When interstitial C at the coincidence interface of tetragonal MoSi2(110) with TiN(001) (most favourable interstitial site, a single solute atom per 1.06 nm², 6:12 in-plane cell ratio, misoriented by 1.7°, TiN strained 2.7%/-3.8%) is calculated with r²SCAN (remark: not checked against measurements; an idealized interface, with no sites tried inside the TiN), the segregation energy from an interstitial site in bulk MoSi2 (negative if bound) is -3.67 eV.

We ran r²SCAN on N_i at the tetragonal MoSi2(110)/Ta-terminated WC-type TaN(0001) coincidence-lattice interface (1 solute per 0.71 nm², 4:9 surface unit cell match, twist angle 0.1°, TaN strain 2.8% and 2.5%) (remark: not checked against measurements; an idealized interface, with no sites tried inside the TaN) and found that its segregation energy from an interstitial site in bulk MoSi2 (negative if bound) (most stable site) is -4.48 eV.

When interstitial O at the (211) twin boundary in C11b MoSi2 (most energetically favourable interstice, solute density of one atom per 0.85 nm²) is calculated with r²SCAN (remark: not checked against measurements), the segregation energy from an interstitial site in bulk MoSi2 (negative if bound) is -2.21 eV.

We ran GGA-PBEsol on interstitial N at the metastable form of the coincidence interface of tetragonal MoSi2(110) with O-terminated α-quartz SiO2(0001) (one solute atom per 1.59 nm², matched at 9:7 surface cells, rotated by 19°, SiO2 strained by 4.4% and 4%) (remark: not checked against measurements; an idealized interface, with no sites tried inside the SiO2; the partner has distorted; the clean interface may be only metastable) and found that its segregation energy from an interstitial site in bulk MoSi2 (negative if bound) (most stable site) is -3.93 eV.

When interstitial C at the coincidence interface of tetragonal MoSi2(110) with N-terminated wurtzite AlN(000-1) (1 solute per 0.71 nm², 4:9 surface unit cell match, twist angle 0.1°, AlN strain -2.8% and -3.1%) is calculated with RPBE (remark: not checked against measurements; an idealized interface, with no sites tried inside the AlN), the segregation energy from an interstitial site in bulk MoSi2 (negative if bound) (most stable site) is -3.18 eV.

When interstitial O at the coincidence interface of tetragonal MoSi2(110) with Ru(0001) (area per solute 1.24 nm², surface cell ratio 7:19, relative rotation 4.2°, residual Ru strain 1.6% / 1.3%) is calculated with RPBE (remark: not checked against measurements; an idealized interface, with no sites tried inside the Ru), the segregation energy from an interstitial site in bulk MoSi2 (negative if bound) (most stable site) is -1.30 eV.

We ran r²SCAN+rVV10 on interstitial B at the coincidence interface of tetragonal MoSi2(110) with two sheets of graphene (a single solute atom per 0.71 nm², 4:13 in-plane cell ratio, misoriented by 13.9°, graphene strained 2.1%/1.8%) (remark: not checked against measurements; an idealized interface, with no sites tried inside the graphene) and found that its segregation energy from an interstitial site in bulk MoSi2 (negative if bound) (most stable site) is -1.84 eV.